Calculated properties

Hf6NS (space group R-3, #148); DFT-r2SCAN; enthalpy of formation -0.9 eV per atom